Simulation summary

non-crystalline HfO2 with 6.7 surface OH groups per square nanometer, 1,3-dimethylimidazol-2-ylidene adsorbed, A = 1.19 nm² per cell by transition-state theory on optB88-vdW//r²SCAN+rVV10 (remark: not checked against measurements; one patch of a glass that a learned potential made) → activation energy for molecular desorption from the Arrhenius equation at 250 °C 1.60 eV, log10(k_des/s⁻¹) for molecular desorption at 150 °C -1.3, log10(k_des/s⁻¹) for molecular desorption at 250 °C 2.4, log10(k_des/s⁻¹) for molecular desorption at 350 °C 4.8, log10(k_des/s⁻¹) for molecular desorption at 450 °C 6.6
non-crystalline SiO2 with 4.1 surface OH groups per square nanometer, WF6 adsorbed, A = 1.45 nm² per cell by transition-state theory on HSE06-D3(BJ)//r²SCAN+rVV10 (remark: not checked against measurements; one patch of a glass that a learned potential made; the slab has a lower form) → activation energy for molecular desorption from the Arrhenius equation at 250 °C 0.52 eV, log10(k_des/s⁻¹) for molecular desorption at 150 °C 9.4, log10(k_des/s⁻¹) for molecular desorption at 250 °C 10.6, log10(k_des/s⁻¹) for molecular desorption at 350 °C 11.4, log10(k_des/s⁻¹) for molecular desorption at 450 °C 12.0
bare Mo(110), Mo(CO)6 adsorbed on a full inhibitor layer of butyl(dimethylamino)dimethylsilane (bound by SiMe2(nBu)(NMe2) → SiC8H20N* + ½ H2; 2.0 per nm²), 1.54 nm² cell by transition-state theory on optB88-vdW//r²SCAN+rVV10 (remark: not checked against measurements; with estimated vibrations) → activation energy for molecular desorption from the Arrhenius equation at 250 °C 0.57 eV, log10(k_des/s⁻¹) for molecular desorption at 150 °C 9.6, log10(k_des/s⁻¹) for molecular desorption at 250 °C 11.0, log10(k_des/s⁻¹) for molecular desorption at 350 °C 11.8
bare copper(111), aniline adsorbed, A = 0.88 nm² per cell by transition-state theory on optB88-vdW//r²SCAN+rVV10 (remark: not checked against measurements) → activation energy for molecular desorption from the Arrhenius equation at 250 °C 0.86 eV, log10(k_des/s⁻¹) for molecular desorption at 150 °C 6.9, log10(k_des/s⁻¹) for molecular desorption at 250 °C 8.9, log10(k_des/s⁻¹) for molecular desorption at 350 °C 10.2, log10(k_des/s⁻¹) for molecular desorption at 450 °C 11.1